DFT results

At the HSE06 on r²SCAN geometries level, an O atom (bonded to 3 Ga and 1 Zn; 2.91 Å from the defect) at interstitial H (charge -1; as a hydroxyl; nearest metals Ga at 2.3 Å, Ga at 2.5 Å, Ga at 2.5 Å, Ga at 2.9 Å and In at 3.3 Å) in amorphous InGaZnO_x (In/Ga/Zn molar ratio 1/4/1) (remark: such values missed their lab check; a learned potential made the glass; metals trap two of the electrons, and in HSE06 such forms are almost never as stable as charge +1; includes a lasting rearrangement of the glass) shows a C_Q(¹⁷O) of -2.43 MHz. According to HSE06 on r²SCAN geometries, an O atom (bonded to 4 In at 2.18 to 2.26 Å) in amorphous indium zinc oxide with an atomic In:Zn ratio of 2:1 (undefected host, quenched structure no. 4) (remark: such values missed their lab check; a learned potential made the glass) has a C_Q(¹⁷O) of 2.14 MHz. According to LAK on r²SCAN geometries, an O atom (bonded to 2 In and 2 Zn; 3.47 Å from the defect) at interstitial H (charge -1; as H on metal; nearest metals In at 1.8 Å, In at 1.9 Å, Zn at 3.0 Å, In at 3.2 Å and Ga at 3.2 Å) in amorphous InGaZnO_x (In/Ga/Zn molar ratio 3/2/1) (remark: such values missed their lab check; a learned potential made the glass; usually not the lowest form at this charge; includes a lasting rearrangement of the glass) has a C_Q(¹⁷O) of -2.81 MHz. According to r²SCAN, an O atom (bonded to 3 In and 1 Zn; 3.21 Å from the defect) at an O vacancy with one H 2.1 Å away (charge -1; as H on metal; the missing O was bonded to 3 In; the metals nearest to the vacant site are In at 1.7 Å, In at 1.8 Å, In at 2.2 Å, In at 3.6 Å and In at 3.9 Å) in amorphous indium zinc oxide with an atomic In:Zn ratio of 5:1 (remark: such values missed their lab check; a learned potential made the glass; the structure isn't a minimum in HSE06; metals trap two of the electrons, and in HSE06 such forms are almost never as stable as charge +1) has a C_Q(¹⁷O) of 1.69 MHz and an electric field gradient asymmetry parameter of 0.79. At the r²SCAN level, an O atom (bonded to 2 Ga and 1 Zn; 3.39 Å from the defect) at an O vacancy holding one H (charge -1; as H on metal; the missing O was bonded to 3 Ga; nearest metals Ga at 1.2 Å, Ga at 1.8 Å, Ga at 2.8 Å, Ga at 2.9 Å and Zn at 3.5 Å) in amorphous Ga-Zn oxide (Ga:Zn = 2:1) (remark: such values missed their lab check; a learned potential made the glass; metals trap two of the electrons) shows a C_Q(¹⁷O) of 5.56 MHz and an electric field gradient asymmetry parameter of 0.40.